Calculated properties

According to r2SCAN+rVV10, a BiFeNiS2Sb(010) slab (P2_1) has a surface energy of 0.7 J/m2.
At the r2SCAN level, an Ag2O4V(01-12) slab (R-3m) shows a surface energy of 0.3 J/m2.
According to r2SCAN+rVV10, an Al2AsSb(110) slab (I-42d) has a surface energy of 0.8 J/m2.
According to r2SCAN, an AcN3W(110) slab (P4mm) has a surface energy of 1.5 J/m2.
According to r2SCAN, an Au2CTa2(0001) slab (P-3m1) has a surface energy of 1.1 J/m2.
At the r2SCAN+rVV10 level, a F32GeMg3Zn12(111) slab (Cmmm) shows a surface energy of 0.8 J/m2.
According to r2SCAN, an AsCsCuRb(101) slab (Pmn2_1) has a surface energy of 0.2 J/m2.
At the r2SCAN+rVV10 level, a CuTaTe4Tl2(201) slab (C2/c) shows a surface energy of 0.2 J/m2.
According to r2SCAN+rVV10, the (111) surface of YMgInS4 (P4122) has a surface energy of 0.8 J/m2.
At the r2SCAN+rVV10 level, the (01-12) surface of In9Sn7OTe15 (R3m) shows a surface energy of 0.4 J/m2.
At the r2SCAN level, the (10-11) surface of Tl2WO6 (P321) (remark: may be polar) shows a surface energy of 0.8 J/m2.
At the r2SCAN+rVV10 level, a Ga2Li5SbSe8(103) slab (P-42m) shows a surface energy of 0.5 J/m2.
According to r2SCAN+rVV10, a BrSb5Sr8(130) slab (I-4) has a surface energy of 0.7 J/m2.
According to r2SCAN, a CuFeSbTi(331) slab (F-43m) (remark: perhaps lowered by a distortion) has a surface energy of 0.9 J/m2.
At the r2SCAN level, a FeGe2OsW2(201) slab (P-4m2) (non-spin-polarized) shows a surface energy of 2.7 J/m2.
According to r2SCAN+rVV10, the (110) surface of CsCl-type LaTl (Pm-3m) has a surface energy of 0.9 J/m2.